Simulation summary

tetragonal B4C4CaPb (I422) was studied in PBEsol (remark: doubtful: the cell and its end members may not have kept one structure), where its CaB2C2–PbB2C2 mixing energy (I4/mcm endmembers as reference) equals 24.25 meV/atom.